Simulation summary

Task: estimate the r2SCAN meta-GGA result for an O atom (bonded to 1 In and 3 Zn; 2.77 Å from the defect) at an O vacancy holding one H (charge -1; as H on metal; the missing O was bonded to 3 In and 1 Zn; nearest metals In at 1.9 Å, Zn at 2.3 Å, In at 2.3 Å, In at 2.5 Å and In at 3.7 Å) in amorphous In-Ga-Zn oxide (In:Ga:Zn = 5:1:3) (remark: not checked against measurements; a learned potential made the glass; it may ionize in a larger cell; metals trap two of the electrons, and in HSE06 such forms are almost never as stable as charge +1; without the cell's charged background, about 0.2 eV higher per unit of positive charge; with the core hole its sign may differ).
Answer: initial-state ΔBE(O 1s) vs. the O mean in the defect-free film -0.31 eV and initial-state contribution to the O 1s binding energy shift, referenced to the same atom with no defect present -0.06 eV

Q: What does transition-state theory on optB88-vdW//r2SCAN+rVV10 give for bis(cyclopentadienyl)cobalt adsorbed on a full inhibitor layer of acetic acid (bound by AcOH + OH* → C2H3O2* + H2O; 0.7 per nm²) on amorphous SiO2 with a methylated surface, used as a model of SiOCH, having 2.8 Si-CH3 and 1.4 OH per square nanometer (at a gas pressure of 10 Pa, in a 1.45 nm² simulation cell) (remark: not checked against measurements; one patch of a glass that a learned potential made; the slab may have a lower form; with estimated vibrations)?
A: The log10 of the equilibrium fractional coverage of the molecular (non-dissociated) precursor state at 250 °C, ignoring its reactions is -5.8.

Task: estimate the ωB97M-V without VV10//ωB97X-D3(BJ) result for gaseous SnCl3(NH2) (name: amidotrichlorotin) (remark: not checked against measurements).
Answer: rotationally averaged electronic polarisability in the static limit 13.1 Å^3

Task: estimate the r2SCAN meta-GGA result for the asymmetric 41.0° grain boundary (1 -11 7)/(3 -3 1) (Σ57) in bcc Mo.
Answer: ΔV/A 0.23 Å and shortest Mo-Mo contact 2.40 Å

Task: estimate the PBEsol ΔSCF on r2SCAN+rVV10 geometries result for a surface Al atom (bonded to 8 Ru and 6 Al; 2.1 Å below the surface's top heavy atom; one of 8 alike) of bare RuAl(110) (remark: its lab check passed, but had no case like this).
Answer: XPS chemical shift of Al 2p3/2 from the substrate component 0.08 eV

Task: estimate the r2SCAN+rVV10 result for the reaction Si-H* + HfBr4 → Si-HfBr3* + HBr (ligand exchange on a hydrogen-ended surface) on H-terminated Si(100)-(2×1) with one H per dimer atom (surface supercell of 1.18 nm²).
Answer: formed Hf-Si bond length in the final state (FS) 2.65 Å

Task: estimate the rev-vdW-DF2 result for the reaction cod* + O* → cyclo[CH2CH2CHCHCH2CHCHCH]* + OH* on Rh(211) (cod: 1,5-cyclooctadiene) (remark: this method missed its lab check).
Answer: E_a relative to separately adsorbed reactants 1.50 eV

Q: What does transition-state theory on optB88-vdW//r2SCAN+rVV10 give for the reaction SiMe3(NMe2) → SiMe3* + NMe2* (SiMe3(NMe2) = (dimethylamino)trimethylsilane) on bare (111) face of iridium (at a gas pressure of 10 Pa, in a 1.02 nm² simulation cell) (remark: r2SCAN+rVV10 missed its lab check on sticking probabilities; a structure isn't fully relaxed; with estimated vibrations)?
A: The decadic logarithm of the rate coefficient in s⁻¹ for reaction out of the adsorbed state at 250 °C is 1.3.

Q: What does r2SCAN meta-GGA give for substitutional Ge on an Zn site with added H near the amorphous Al2O3/amorphous InGaZn4O7 interface (2.3 angstroms inside the InGaZn4O7 (amorphous) from interface 1) (remark: one site in one model; its depth differs with its charge; not checked against measurements)?
A: The energy change on passivation, atoms exchanged with H2 molecules, Fermi level at midgap of amorphous InGaZn4O7 (negative if exothermic) is -0.33 eV.

Task: estimate the HSE06 hybrid DFT result for tetragonal (P42/nmc) ZrO2 with Lu on 12.5% of the cation sites and compensating vacancies on 3.12% of the O sites (stress-free, one quasi-random Zr28Lu4O62 cell) (remark: not checked against measurements).
Answer: shortest pseudocubic lattice parameter 5.105 Å, median of the three pseudocubic lattice parameters 5.110 Å and largest pseudocubic lattice parameter 5.152 Å

Task: estimate the HSE06 ΔSCF on r2SCAN+rVV10 geometries result for an Al atom (in AlClHO; bonded to O and Cl, and to 2 O of the surface) of the adsorbed product of the step O-AlCl2* + H2O → O-AlCl(OH)* + HCl (earlier: AlCl3 monomer binds at O-H and loses Cl as HCl) on amorphous InGaZnO4 with 6.9 OH groups/nm² (adsorption density 0.86 nm⁻²) (remark: not checked against measurements; one small patch, and a learned potential made the glass; the surface is metastable, as it has a lower form; the product may have lower forms).
Answer: Al 2p3/2 binding energy shift relative to Al bonded to 3 Cl in gas-phase AlCl3 -4.10 eV

Task: estimate the HSE06 hybrid DFT result for Zr-doped polar orthorhombic HfO2 (Pca2₁) with Zr on 25% of cation sites (fully relaxed Hf24Zr8O64 supercell, one special quasi-random structure).
Answer: calculated E_gap (counting any defect levels) 5.8 eV

Q: What does r2SCAN-D4//ωB97X-D3(BJ) give for the gas-phase EI fragmentation pathway CF3OCH3 + e⁻ → [CF3]⁺ + OCH3 + 2e⁻ (parent molecule: methyl trifluoromethyl ether)?
A: The thermochemical onset at 0 K is 13.22 eV.

Task: estimate the r2SCAN+rVV10//rev-vdW-DF2 result for the decomposition of chemisorbed or physisorbed BBB to surface-bound B2 and B on Al/Rh-terminated RhAl(110) (remark: not checked against measurements).
Answer: energy of reaction with all species adsorbed separately 0.49 eV

Q: What does r2SCAN+rVV10//rev-vdW-DF2 give for the elementary step SiHN(C(CH3)(NCH3))(CH3)* → SiH* + Me-amd* over Si-terminated IrSi(011) in the b < a < c setting (Me-amd: N,N'-dimethylacetamidinate) (remark: not checked against measurements)?
A: The energy of reaction with all species adsorbed separately is 0.44 eV.

Task: estimate the r2SCAN+rVV10 result for an O atom (in Cl3OW; bonded to W, and to Si of the surface) of reacted WOCl4 (split into Cl3OW (on Ni and Si) and Cl (on Si)) on bare NiSi(010), in the setting Pnma, whose b is the shortest axis (coverage 0.89 per nm²) (remark: the thin slab distorts; the surface is metastable, as it has a lower form; other products may be lower).
Answer: O-W bond distance 1.87 Å, r(O_ads–Si_surf) 1.68 Å and Δz above the uppermost heavy atom of the adsorbate-free surface 1.5 Å

Task: estimate the r2SCAN meta-GGA result for interstitial F next to interstitial H in zinc-blende SiGe (F-43m) (an ordered alloy, charge 0, C3v symmetry, local vibrational mode: the 5th highest of 5, in a phonon gap) (remark: its lab check passed, but had no case like this).
Answer: isotopic shift Δν in the harmonic approximation (³⁰Si relative to ²⁸Si at a site 1.70 Å from the F of the defect) -3.6 cm-1

Task: estimate the HSE06 on r2SCAN+rVV10 geometries result for ZrO2, o-phase, Pbca, antipolar (+3% biaxial strain relative to the polar phase's (111) plane, lowest-energy orientation for this phase) (remark: not checked against measurements).
Answer: highest occupied electronic level measured from that of the polar Pca2_1 film, with energies lined up at the anions -0.03 eV and ΔE_CBM vs polar Pca21 film (anion alignment) -0.30 eV

Task: estimate the r2SCAN+rVV10 result for antipolar Pbca-ZrO2 with 3.12% of the host cations replaced by barium and 1.56% of the oxygen sites left vacant to compensate (fully relaxed Zr31BaO63 supercell, one special quasi-random structure).
Answer: ECN(Ba) 7.1, average bond length of Ba 2.616 Å, ECN(Zr) 6.7, average bond length of Zr 2.145 Å, ECN(O) 3.3 and average bond length of O 2.144 Å

Task: estimate the ωB97M-V//ωB97X-D3(BJ) result for the gas-phase dissociative ionization e⁻ + TiCl(NH3) → Ti(NH3) + Cl⁺ + 2 e⁻ (remark: not checked against measurements; a ground state's spin is unsure).
Answer: thermochemical onset at 0 K 17.72 eV

Q: What does PBEsol ΔSCF on r2SCAN+rVV10 geometries give for a surface O atom (bonded to Hf, and to Hf of the adsorbate; level with the adsorbate-free surface's top heavy atom) beside the adsorbed product of the step O-H* + (O)2Hf(NEtMe)2* → (O)3Hf(NEtMe)* + HNEtMe (earlier: Hf(NEtMe)4 binds at O-H and loses NEtMe as HNEtMe, then the grafted group loses NEtMe as HNEtMe to another O-H) on hydroxylated monoclinic HfO2(-111), with 2.3 terminal OH and 2.3 bridging OH per nm² (coverage 0.76 per nm²) (remark: its lab check passed, but had no case like this; the product may have lower forms)?
A: The oxygen 1s ionisation energy referred to the adsorbate-free surface's vacuum level after calibration against a single measured line is 534.94 eV and the XPS chemical shift of O 1s from the substrate component is -0.40 eV.

Q: What does transition-state theory on r2SCAN+rVV10 give for the reaction Si-O + H2 → Si-H + H-O of one molecule with one Si-O bond in organosilicate glass (SiCOH) with 25% of the bridging O atoms replaced by CH2 (Si32C16O48H32 supercell) (for one representative 1.63 Å Si–O bond, attacked Si coordinated by 4 O, leaving O by 2 Si, Si–O–Si angle 128°) (remark: not checked against measurements; the glass is a bond-switching model; may be several orders of magnitude too high; no tunnelling or back reaction)?
A: The common logarithm of the rate constant in s⁻¹ at T = 25 °C, given a molecule neighboring the bond is -37.7 and the log10 of the reaction rate per bond in s⁻¹ at 25 °C, in equilibrium with the gas at 1 bar is -39.3.

Q: What does HSE06 on r2SCAN geometries give for an In atom (neighbours O at 2.04, 2.06, 2.07 and 2.08 Å; nearest metal Ga at 2.93 Å; 2.25 Å from the defect) at an O vacancy (charge +1; the missing O was bonded to 3 In; nearest metals In at 2.0 Å, In at 2.2 Å, In at 2.3 Å, In at 3.1 Å and In at 3.6 Å) in amorphous indium gallium zinc oxide with an atomic ratio of In:Ga:Zn = 10:1:1 (remark: not checked against measurements; a learned potential made the glass; it may ionize in a larger cell; this method's Ga and In couplings were 30 to 70% too small in two measured radicals; the isotropic part lacks core polarization; this form is never the stable one in HSE06)?
A: The ¹¹⁵In hyperfine tensor average (A_xx + A_yy + A_zz)/3 is 379 MHz, the weakest principal hyperfine coupling to the indium-115 nucleus is 357 MHz, the ¹¹⁵In hyperfine interaction along the principal axis of second-strongest coupling is 361 MHz and the principal value of A(¹¹⁵In) with the largest magnitude is 419 MHz.

Q: What does r2SCAN+rVV10 give for the reaction Hf(OCH3)* + F* + CH3OH(g) → Hf(OCH3)2* + HF(g) at a top Hf atom (originally bonded to already come out onto the surface, 6.3 Å from its site, and has 6 F) on F-terminated m-HfO2(-111) (18.3 F nm⁻²) (rebuilt surface geometry, in-plane cell area 1.31 nm²) (remark: not checked against measurements; includes a rearrangement of the surface; the surface has many rebuilt forms, and lower ones may exist; the surface is metastable, as it has a lower form)?
A: The ligand-uptake reaction energy is 0.17 eV.